{"formula": "PdTe5", "sg": "#65", "xc": "AM05", "remark": "doubtful", "electronic density of states near the Fermi level (within about 0.2 eV) [states/eV per atom]": 0.365}
{"formula": "FeMnS3", "sg": "P21/m", "xc": "r2SCAN", "remark": "doubtful: it includes the strain energy of another functional's geometry", "heat of formation [eV/atom]": -0.55}